Calculated properties

Calculations on 119Sn Mössbauer spectroscopy of Y<sub>3</sub>Ni<sub>2</sub>Sn<sub>4</sub> (#12) with DFT-r2SCAN yield an average isomer shift relative to CaSnO<sub>3</sub> or SnO<sub>2</sub> of 1.80 mm/s.